Simulation summary

Calculations on BaZnF4 in Cmc21 with B3LYP yield an electronic part of the relative permittivity (ε_el) of 2.28. Calculations on KI in Fm-3m with HSEsol yield an electronic part of the relative permittivity (ε_el) of 2.77. Measurements on it find an electronic permittivity of 2.69 (NaCl type). Calculations on spinel ZnCr2O4 (on the r2SCAN+U structure) with HSE06 (remark: on the structure from r²SCAN+U) yield an electronic part of the relative permittivity (ε_el) of 4.38. With HSE06, we obtain for 8H hexagonal perovskite LiBa4Ta3O12 an electronic part of the relative permittivity (ε_el) of 4.11.